{"formula": "one Sc atom on free-standing monolayer h-BN with a single N vacancy", "xc": "RPBE on r²SCAN+rVV10 geometries", "remark": "not checked against measurements; a trap on the path costs more to leave", "barrier to pass through the sheet from where it lands (from above) [eV]": 2.81, "barrier to pass through the sheet from where it lands (from below) [eV]": 2.82}
{"formula": "Hf adatom on a free-standing GaS monolayer containing a single top-layer S vacancy", "xc": "r²SCAN+rVV10", "remark": "not checked against measurements; a trap on the path costs more to leave; from below, a trap on the path costs more to leave; assumes that the spin changes freely; leaving the opening costs more", "barrier to pass through the sheet from where it lands (from above) [eV]": 2.17, "barrier to pass through the sheet from where it lands (from below) [eV]": 0.09}